First-principles data

LC-ωPBE run on MgPb3S4 (space group C2/m) finished: theoretical energy gap = 5.3 eV
rMS-RPBEl run on SrNiRuGe2 (space group I-4m2), +3% biaxial strain parallel to (001) finished: theoretical energy gap = 0.0 eV